- B1 Cd1 Lu1 O4 in Pnma: r²SCAN ΔE_f -2.72 eV per atom
- LiAl(CO3)2 in R-3: r²SCAN ΔE_f -2.10 eV per atom
- La2ZnNiO6 in R-3: r²SCAN+U ΔE_f -2.55 eV per atom
- Ga1 Se2 Tl1 in I-4m2: HSE06+D3 ΔE_f -0.61 eV per atom